First-principles data

HfFeAl5 (space group P4/mmm) / r2SCAN meta-GGA / shear modulus: 81.7 GPa / Young's modulus: 197 GPa / Poisson ratio: 0.20 / density: 5.48 g/cm³ / hydrostatic bulk modulus: 111 GPa / universal anisotropy index: 0.05